Simulation summary

Si(111) contacted by Ir2Si, with segregated Te was studied in DFT (r2SCAN), where its interface energy equals 0.13 J/m².
InAs(110) contacted by WN was studied in DFT (r2SCAN), where its interface energy equals -0.81 J/m².
Within DFT (r2SCAN), Si(111) contacted by CaSi, with segregated Sb is found to have an interface energy of 0.33 J/m².
Within DFT (r2SCAN), WB2 on AlN(000-1) is found to have an interface energy of 1.80 J/m².
Within DFT (r2SCAN), CdTe(001) contacted by Nb is found to have an interface energy of 0.47 J/m².
LaNi5 on α-Ga2O3(0001) was studied in DFT (r2SCAN), where its interface energy equals -1.70 J/m².
ZrIr2 on CdS(000-1) was studied in DFT (r2SCAN), where its interface energy equals -0.05 J/m².
Within DFT (r2SCAN), Ge(110) contacted by Mg2Er is found to have an interface energy of -1.26 J/m².
4H-SiC(000-1) contacted by NbGa3 was studied in DFT (r2SCAN), where its interface energy equals 1.54 J/m².
TaRu on AlGaN2(000-1) was studied in DFT (r2SCAN), where its interface energy equals 0.79 J/m².
PtSn2 on InAs(001) was studied in DFT (r2SCAN), where its interface energy equals 0.66 J/m².
Sc5Si3 on Si(110), with segregated S was studied in DFT (r2SCAN), where its interface energy equals -0.13 J/m².
Within DFT (r2SCAN), GaSb(001) contacted by ZrGa is found to have an interface energy of 0.71 J/m².
LaPt2 on 4H-SiC(0001) was studied in DFT (r2SCAN), where its interface energy equals 1.00 J/m².
Within DFT (r2SCAN), Ga2AsSb(110) contacted by PdIn is found to have an interface energy of 0.53 J/m².
Within DFT (r2SCAN), β-Ga2O3(001) contacted by La2Ni3 is found to have an interface energy of -4.46 J/m².